Simulation summary

Q: What does HSE06 give for Ba₂Ca₂Au₄As₃P [#8]?
A: The calculated band gap is 0.00 eV.